Calculations on wurtzite-type AlN with zinc substituted on 25% and tin on 25% of the cation sites (fully relaxed, single Al24Zn12Sn12N48 SQS) with DFT-HSE06 yield a static permittivity perpendicular to c (at fixed strain) of 9.81 and a static permittivity along c (at fixed strain) of 11.24. Calculations on O absorbed interstitially just under the (100) surface of Cu (1.7 O/nm², most stable site at depth ≤ 2.15 Å) with rev-vdW-DF2 yield a vibrational frequency of O in the fixed host (lowest of three modes) of 283 cm⁻¹, a vibrational frequency of O in the fixed host (middle of three modes) of 413 cm⁻¹ and a vibrational frequency of O in the fixed host (highest of three modes) of 416 cm⁻¹. With harmonic transition-state theory on RPBE//rev-vdW-DF2, we obtain for the reaction Al(C2H5)2* + TaF5* → Al(C2H5)2F* + TaF4* on Al-terminated Al3Ta(110) a log10 of the forward rate constant in s⁻¹ (200 °C, per site at unit coverages) of 10.1, a log10 of the forward rate constant in s⁻¹ (300 °C, per site at unit coverages) of 10.4, a log10 of the forward rate constant in s⁻¹ (400 °C, per site at unit coverages) of 10.6 and a log10 of the backward rate constant in s⁻¹ (300 °C, per site at unit coverages) of 4.1. Calculations on tetrakis(dimethylamido)titanium adsorbed on a full inhibitor layer of acetylacetone (enol) (bound by Hacac + NH2* → C5H7O2* + NH3; 3.4 per nm²) on amorphous Si3N4 surface with 4.3 NH2 nm⁻² and 4.3 NH nm⁻² (slab cell with a surface area of 1.16 nm²) with transition-state theory on ωB97M-V//r2SCAN+rVV10 (remark: not checked against measurements; one patch of a glass that a learned potential made; the slab has a lower form; with estimated vibrations) yield a Arrhenius activation energy of molecular desorption (250 °C) of 0.71 eV, a log10 of the rate constant of molecular desorption in s⁻¹ (150 °C) of 10.4, a log10 of the rate constant of molecular desorption in s⁻¹ (250 °C) of 12.0 and a log10 of the rate constant of molecular desorption in s⁻¹ (350 °C) of 13.1. Calculations on the reaction HCN* → CH* + N* on Mo/N-terminated β-Mo2N(001) with r2SCAN+rVV10//rev-vdW-DF2 (remark: not checked against measurements) yield a reaction energy (each species adsorbed separately) of -0.91 eV. With scalar-relativistic r2SCAN, we obtain for an isolated neutral B–K atom pair (lowest unrestricted SCF solution located) a net number of unpaired spins (0.7 Å apart) of 2, a net number of unpaired spins (0.8 Å apart) of 2, a net number of unpaired spins (0.9 Å apart) of 2, a net number of unpaired spins (1 Å apart) of 2, a net number of unpaired spins (1.1 Å apart) of 2 and a net number of unpaired spins (1.2 Å apart) of 2. Calculations on neutral loss of CF on electron ionization of gaseous C2F3 (products: CF2⁺ + CF + 2 e⁻) (parent molecule: trifluorovinyl radical) with PBE0-D3(BJ)//ωB97X-D3(BJ) (remark: not checked against measurements) yield a thermochemical threshold energy at 0 K of 14.30 eV. Calculations on the gas-phase dissociative ionization e⁻ + TiCl3(NEtMe) → TiCl2(NEtMe) + Cl⁺ + 2 e⁻ with r2SCAN-D4//ωB97X-D3(BJ) (remark: not checked against measurements) yield a thermochemical threshold energy at 0 K of 17.44 eV. Calculations on a suspended (112)-oriented film, 1.09 nm in thickness, of niobium monophosphide (NbP) [I4_1md] (10-atomic-layer slab, asymmetrically terminated, topmost layer Nb) with PBEsol on rescaled r2SCAN geometries (remark: this method missed its lab check on elements' work functions) yield a work function (mean of the top and bottom faces) of 4.14 eV. Calculations on CrB-type vanadium monoboride [Cmcm] with PBEsol + Boltzmann transport (remark: the same calculation in r2SCAN missed its lab check) yield a phonon-limited resistivity at 373 K (along a) of 16.5 μΩ cm, a phonon-limited resistivity at 373 K (along b) of 11.0 μΩ cm, a phonon-limited resistivity at 373 K (along c) of 11.2 μΩ cm and a phonon-limited resistivity at 373 K (averaged over directions) of 12.4 μΩ cm. Calculations on a Cl atom (in Cl3HMoO; bonded to Mo; one of 3 alike) of the adsorbed product of the step O-MoCl4* + H2O → O-MoCl3(OH)* + HCl (earlier: MoCl5 binds at O-H and loses Cl as HCl) on low-cristobalite SiO2 (101) facet terminated by single silanols at 4.9/nm² (adsorption density 0.61 nm⁻²) with r2SCAN ΔSCF on r2SCAN+rVV10 geometries (remark: its lab check passed, but had no case like this; the product may have lower forms) yield a core-level Cl 2p3/2 binding energy (from the vacuum level of the adsorbate-free surface, calibrated to one measured line) of 204.63 eV. Calculations on the band of the Si-H stretch of SiH3 bonded to Si (the lower in wavenumber of 2 such; one mode per cell) at the reacting site after the step Si2H6(g) → Si2H5* + H* (at the two atoms of one dimer (bare Si and bare C)) on clean Si(001)-2×1 (2.4 nm² cell) with DFT-PBEsol (remark: the product may have lower forms) yield a mean length of the stretching bonds of 1.547 Å. Calculations on substitutional N at the O site in a-InGaZnO with In:Ga:Zn = 3:1:2 (3-fold O site, pre-defect bonds to In of 2.08/2.09/2.12 Å) with DFT-HSE06 (remark: a learned potential made the glass; not checked against measurements, and a related check on crystals missed; one site in one model) yield a transition level above valence band (+1/-1) of 1.60 eV. With HISS, we obtain for amorphous gallium zinc oxide (1:1 Ga:Zn) with one O replaced by N (at an O position whose bonds measured 1.92 and 1.96 Å to Ga and 2.00 and 2.21 Å to Zn before the defect was created) (remark: a learned potential made the glass; not checked against measurements, and a related check on crystals missed; one site in one model) a reaction energy of filling the O vacancy (negative if favourable) (from ½N2, charge 0 when empty and -1 when filled, Fermi level at the conduction band minimum) of -1.89 eV and a reaction energy of filling the O vacancy (negative if favourable) (from ½N2, charge +2 when empty and -1 when filled, Fermi level at the conduction band minimum) of -3.44 eV. With rev-vdW-DF2, we obtain for an adatom of W on free-standing monolayer 2H-WS2 (remark: the same atoms are lower as another defect; such values missed their lab check) a transition level above valence band (+1/0) of 0.43 eV, a transition level below conduction band (+1/0) of 1.44 eV, a transition level relative to the vacuum level (+1/0) of -5.50 eV, a transition level above valence band (0/-1) of 1.77 eV, a transition level below conduction band (0/-1) of 0.09 eV and a transition level relative to the vacuum level (0/-1) of -4.15 eV. With DFT-PBEsol, we obtain for the coincidence interface of Ir(111) with TiN(001) (domain-matched at 16:11 surface unit cells, 4.3° twist, TiN carrying strains of 3.6% and 0.3%) (remark: the same calculation in r2SCAN missed its lab check; an idealized interface; the partner is strained, as a thick film wouldn't be; a lower structure may exist) a work of adhesion of 2.08 J/m².